At the r²SCAN level, In4NAs2Bi [Cm] shows an atomic volume of 27 Å³ per atom.